Computed values

amorphous InGaZnO<sub>4</sub> surface at a coverage of 6.9 OH per nm², surface Zn atom (bonded to 4 O; 1.5 Å below the adsorbate-free surface's top heavy atom) beside the adsorbed product of the step O-H* + O-Mg(C5H5)* → (O)2Mg* + CpH (earlier: MgCp2 binds at O-H and loses Cp as CpH), areal coverage of 0.86 per square nanometer | r2SCAN ΔSCF on r2SCAN+rVV10 geometries (remark: its lab check passed, but had no case like this; one small patch, and a learned potential made the glass; the surface is metastable, as it has a lower form; the product may have lower forms) | core-level Zn 2p3/2 binding-energy shift (relative to the substrate's own line) 0.10 eV | initial-state part of the Zn 2p3/2 shift (relative to the substrate's own line) -0.15 eV | final-state (screening) part of the Zn 2p3/2 shift (relative to the substrate's own line) 0.25 eV